| crystal | system | functional | remark | result |
|---|---|---|---|---|
| the aqueous equilibrium [In(H2O)6]³⁺ + HO2⁻ ⇌ [In(HO2)(H2O)5]²⁺ + H2O | ligand, in any protonation state: peroxide | r²SCAN-D4/SMD//B3LYP-D4 with 12 explicit outer waters | the same calculation in ωB97M-V/SMD missed its lab check; the method's mean absolute error on like measurements is 1.9 log units | log10 of the binding constant at 25 °C 6.5 |
| aqueous complexation reaction Al(HO2)2(H2O)4⁺ + HO2⁻ = Al(HO2)3(H2O)3⁰ + H2O | ligand, in any protonation state: peroxide | PBE0-D3(BJ)/SMD//B3LYP-D4 with no outer waters | the same calculation in ωB97M-V/SMD missed its lab check; the method's mean absolute error on like measurements is 8.8 log units | log10 of the binding constant at 25 °C 13.1 |
| aqueous complexation reaction [Ga(H2O)6]³⁺ + S2O3²⁻ = [Ga(S2O3)(H2O)5]⁺ + H2O | ligand, in any protonation state: thiosulfate | ωB97M-V/C-PCM//B3LYP-D4 with no outer waters | the same calculation in ωB97M-V/SMD missed its lab check | log10 of the binding constant at 25 °C 24.0 |
| [Mn(H2O)6]³⁺ + NH3 ⇌ [Mn(NH3)(H2O)5]³⁺ + H2O in water | - | ωB97M-V/C-PCM//B3LYP-D4 with no outer waters | the same calculation in ωB97M-V/SMD missed its lab check | log10 of the binding constant at 25 °C 13.1 |
| aqueous complexation reaction Au(H2O)2⁺ + C2H4NO2⁻ = Au(C2H4NO2)(H2O)⁰ + H2O | ligand, in any protonation state: glycinate | PBE0-D3(BJ)/SMD//B3LYP-D4 with 12 explicit outer waters | the same calculation in ωB97M-V/SMD missed its lab check; the method's mean absolute error on like measurements is 2.2 log units | log10 of the binding constant at 25 °C 9.7 |
| reaction of [Fe(H2O)6]³⁺ with C3H6NO2⁻ in water to give [Fe(C3H7NO2)(OH)(H2O)4]²⁺ and H2O | ligand, in any protonation state: L-alaninate | r²SCAN-D4/SMD//B3LYP-D4 with 12 explicit outer waters | the same calculation in ωB97M-V/SMD missed its lab check; the method's mean absolute error on like measurements is 1.9 log units | log10 of the binding constant at 25 °C 10.0 |
| the aqueous equilibrium [Cu(H2O)6]²⁺ + C6H5O7³⁻ ⇌ [Cu(C6H5O7)(H2O)3]⁻ + 3 H2O | ligand, in any protonation state: citrate | r²SCAN-D4/SMD//B3LYP-D4 with 12 explicit outer waters | the same calculation in ωB97M-V/SMD missed its lab check; the method's mean absolute error on like measurements is 1.9 log units | log10 of the binding constant at 25 °C 15.4 |
| reaction [CrCl(H2O)5]²⁺(aq) + Cl⁻(aq) ⇌ [CrCl2(H2O)4]⁺(aq) + H2O | - | r²SCAN-D4/SMD//B3LYP-D4 with 12 explicit outer waters | the same calculation in ωB97M-V/SMD missed its lab check; the method's mean absolute error on like measurements is 1.9 log units | log10 of the binding constant at 25 °C -1.3 |
| reaction of [Cd(H2O)7]²⁺ with C6H4N3⁻ in water to give [Cd(C6H4N3)(H2O)5]⁺ and 2 H2O | ligand, in any protonation state: benzotriazole | r²SCAN-D4/SMD//B3LYP-D4 with 12 explicit outer waters | the same calculation in ωB97M-V/SMD missed its lab check; the method's mean absolute error on like measurements is 1.9 log units | log10 of the binding constant at 25 °C 3.5 |
| the aqueous equilibrium [Co(H2O)6]³⁺ + C3H3N2⁻ ⇌ [Co(C3H4N2)(OH)(H2O)4]²⁺ + H2O | ligand, in any protonation state: pyrazole | PBE0-D3(BJ)/SMD//B3LYP-D4 with 12 explicit outer waters | the same calculation in ωB97M-V/SMD missed its lab check; the method's mean absolute error on like measurements is 2.2 log units | log10 of the binding constant at 25 °C 19.5 |
| the aqueous equilibrium [Au(NH3)(H2O)]⁺ + NH3 ⇌ [Au(NH3)2]⁺ + H2O | - | ωB97M-V/SMD//B3LYP-D4 with 12 explicit outer waters | this method missed its lab check; the method's mean absolute error on like measurements is 1.8 log units | log10 of the binding constant at 25 °C 11.7; standard Gibbs energy of reaction at 25 °C -66.9 kJ/mol |
| the aqueous equilibrium [In(H2O)6]³⁺ + C2H2O2S²⁻ ⇌ [In(C2H2O2S)(H2O)4]⁺ + 2 H2O | ligand, in any protonation state: thioglycolate | PBE0-D3(BJ)/SMD//B3LYP-D4 with no outer waters | the same calculation in ωB97M-V/SMD missed its lab check; the method's mean absolute error on like measurements is 8.8 log units | log10 of the binding constant at 25 °C 38.3 |
| the aqueous equilibrium [In(C2H7NO)(H2O)4]³⁺ + C2H7NO ⇌ [In(C2H7NO)2(H2O)2]³⁺ + 2 H2O | ligand, in any protonation state: ethanolamine | ωB97M-V/SMD//B3LYP-D4 with no outer waters | this method missed its lab check; the method's mean absolute error on like measurements is 8.1 log units | log10 of the binding constant at 25 °C 8.1; standard Gibbs energy of reaction at 25 °C -46.5 kJ/mol |
| binding of the H3SiO4⁻ anion to [Ni(H2O)6]²⁺ yielding [Ni(H3SiO4)(H2O)5]⁺ + H2O in water | ligand, in any protonation state: silicate | ωB97M-V/SMD//B3LYP-D4 with 12 explicit outer waters | this method missed its lab check; the method's mean absolute error on like measurements is 1.8 log units | log10 of the binding constant at 25 °C 4.1; standard Gibbs energy of reaction at 25 °C -23.2 kJ/mol |
| ligand substitution in water (C7H4O3²⁻ + [Al(H2O)6]³⁺ ⇌ [Al(C7H4O3)(H2O)4]⁺ + 2 H2O) | ligand, in any protonation state: salicylate | ωB97M-V/C-PCM//B3LYP-D4 with no outer waters | the same calculation in ωB97M-V/SMD missed its lab check | log10 of the binding constant at 25 °C 48.1 |
| the aqueous equilibrium [Sn(NH3)3(H2O)2]²⁺ + NH3 ⇌ [Sn(NH3)4]²⁺ + 2 H2O | - | ωB97M-V/SMD//B3LYP-D4 with no outer waters | this method missed its lab check; the method's mean absolute error on like measurements is 8.1 log units | log10 of the binding constant at 25 °C 2.7; standard Gibbs energy of reaction at 25 °C -15.2 kJ/mol |
| binding of the NO3⁻ anion to [Ga(NO3)(H2O)5]²⁺ yielding [Ga(NO3)2(H2O)4]⁺ + H2O in water | ligand, in any protonation state: nitrate | LC-ωPBE-D3(BJ)/SMD//B3LYP-D4 with no outer waters | the same calculation in ωB97M-V/SMD missed its lab check; the method's mean absolute error on like measurements is 8.8 log units | log10 of the binding constant at 25 °C 1.2 |
| ligand exchange reaction [FeCl2(H2O)4]⁺ + Cl⁻ → [FeCl3(H2O)3] + H2O in water | - | PBE0-D3(BJ)/SMD//B3LYP-D4 with 12 explicit outer waters | the same calculation in ωB97M-V/SMD missed its lab check; the method's mean absolute error on like measurements is 2.2 log units | log10 of the binding constant at 25 °C 2.1 |
| formation of [Zn(C2H7NO)2(H2O)2]²⁺ from [Zn(C2H7NO)(H2O)4]²⁺ and C2H7NO with release of 2 H2O in aqueous solution | ligand, in any protonation state: ethanolamine | PBE0-D3(BJ)/SMD//B3LYP-D4 with 12 explicit outer waters | the same calculation in ωB97M-V/SMD missed its lab check; the method's mean absolute error on like measurements is 2.2 log units | log10 of the binding constant at 25 °C 3.7 |
| the aqueous equilibrium [Cu(H2O)6]²⁺ + C6H5N3 ⇌ [Cu(C6H5N3)(H2O)5]²⁺ + H2O | ligand, in any protonation state: benzotriazole | ωB97M-V/SMD//B3LYP-D4 with no outer waters | this method missed its lab check; the method's mean absolute error on like measurements is 8.1 log units; a structure keeps a stray imaginary mode | log10 of the binding constant at 25 °C 2.6; standard Gibbs energy of reaction at 25 °C -14.7 kJ/mol |
| binding of the H2PO4⁻ anion to [Mn(H2O)6]²⁺ yielding [Mn(H2PO4)(H2O)5]⁺ + H2O in water | ligand, in any protonation state: phosphate | ωB97M-V/C-PCM//B3LYP-D4 with no outer waters | the same calculation in ωB97M-V/SMD missed its lab check | log10 of the binding constant at 25 °C 9.5 |
| reaction of [Ga(H2O)6]³⁺ with CN⁻ in water to give [Ga(CN)(H2O)5]²⁺ and H2O | ligand, in any protonation state: cyanide | PBE0-D3(BJ)/SMD//B3LYP-D4 with 12 explicit outer waters | the same calculation in ωB97M-V/SMD missed its lab check; the method's mean absolute error on like measurements is 2.2 log units | log10 of the binding constant at 25 °C 8.0 |
| the aqueous equilibrium [In(H2O)6]³⁺ + C2H4NO2⁻ ⇌ [In(C2H4NO2)(H2O)4]²⁺ + 2 H2O | ligand, in any protonation state: glycinate | ωB97M-V/C-PCM//B3LYP-D4 with no outer waters | the same calculation in ωB97M-V/SMD missed its lab check | log10 of the binding constant at 25 °C 28.6 |
| complex-formation equilibrium Cu(H2O)4⁺ + C5H7NO4²⁻ = Cu(C5H7NO4)(H2O)⁻ + 3 H2O in aqueous medium | ligand, in any protonation state: L-glutamate | ωB97M-V/SMD//B3LYP-D4 with no outer waters | this method missed its lab check; the method's mean absolute error on like measurements is 8.1 log units | log10 of the binding constant at 25 °C 13.2; standard Gibbs energy of reaction at 25 °C -75.4 kJ/mol |